First-principles data

We ran rVV10 on neutral interstitial Se in trigonal VMo$_{3}$S$_{5}$Se$_{3}$ [P3m1, trigonal] (36-atom supercell, elemental reference states) and found that its formation energy E$_{f}$ is 1.84 eV.